First-principles data

* Mo(110)–Ti-terminated Ti3SiC2(0001) interface: r2SCAN+rVV10 reversible work per unit area to separate the interface into two free surfaces 4.92 J/m², min(W_sep, 2γ_metal) 4.92 J/m², contact angle θ 63 °, separation between the metal and substrate slabs 2.44 Å
* amorphous Al0.9Y0.1O1.5 on GaN: r2SCAN with hybrid band edges (remark: a learned potential made the glass; this method failed a lab check: barrier for electrons) Ec(Al0.9Y0.1O1.5) - Ec(GaN) 2.451 eV
* single-layer MoSe2 contacted by Ir(100): r2SCAN+rVV10 unrelaxed work of separation W_sep 1.360 J/m², sheet-to-surface distance 2.408 Å, contact work function 5.750 eV, vacuum level shift on adding the 2D layer -1.061 eV
* Ti2AlC(0001) (P6_3/mmc)/SrAl4O7(100) (C2/c) junction: r2SCAN+rVV10 shortest interatomic distance across the interface 2.13 Å, interface dipole (ID) 3.64 eV
* Sr2PdO3(001) (Immm)/ZrO2(100) (P4_2/nmc) junction: r2SCAN+rVV10 work per unit area to separate the interface into two free surfaces 1.84 J/m², shortest interatomic distance across the interface 2.07 Å, interface dipole (ID) -2.29 eV
* Ru2Si/α-Ga2O3(0001) metal-semiconductor junction: DFT-r2SCAN γ_int 1.43 J/m²
* AlGaN2(010) (Pmc2_1) [wurtzite (10-10)]/InTaO4(010) (P2/c) junction: r2SCAN+rVV10 work per unit area to separate the interface into two free surfaces 2.09 J/m², shortest interatomic distance across the interface 1.96 Å, interface dipole (ID) 0.35 eV
* Sb2Te2Se(0001) (R-3m)/KLaTe2(0001) (R-3m) junction: r2SCAN+rVV10 work per unit area to separate the interface into two free surfaces 0.19 J/m², shortest interatomic distance across the interface 3.32 Å, interface dipole (ID) 1.19 eV
* SrTe(100) (Fm-3m)/ThNiSn(100) (F-43m) junction: r2SCAN+rVV10 work per unit area to separate the interface into two free surfaces 1.35 J/m², shortest interatomic distance across the interface 2.88 Å, interface dipole (ID) -0.93 eV
* MgSe0.1875Te0.8125/In0.3125Al0.6875Sb on MgSe0.1875Te0.8125(110): HSE06 + SOC (remark: this method failed a lab check: barrier for electrons) Ec(In0.3125Al0.6875Sb) - Ec(MgSe0.1875Te0.8125) -0.239 eV
* a-SiO2/largely crystalline HfO2 stack with a dipole layer of 50% Ge/50% Lu oxide: r2SCAN with HSE06's opening (remark: a learned potential made the glass) theoretical slab band-gap energy 4.771 eV
* In0.6875Al0.3125As0.9375P0.0625/In0.25Al0.5625Ga0.1875As on InP(001): HSE06 + SOC Ec(In0.25Al0.5625Ga0.1875As) - Ec(In0.6875Al0.3125As0.9375P0.0625) 0.345 eV, Ev(In0.6875Al0.3125As0.9375P0.0625) - Ev(In0.25Al0.5625Ga0.1875As) 0.077 eV, theoretical energy gap of In0.6875Al0.3125As0.9375P0.0625 1.065 eV, theoretical energy gap of In0.25Al0.5625Ga0.1875As 1.487 eV